Calculations on an O atom (bonded to 2 In and 2 Zn at 1.99 to 2.26 Å) in amorphous InGaZnO4 of low density (5.24 g/cm³) (defect-free, quenched sample 1) with r2SCAN (remark: such values missed their lab check; a learned potential made the glass) yield a nuclear quadrupole coupling constant C_Q of ¹⁷O of -1.62 MHz and an EFG tensor asymmetry of 0.66.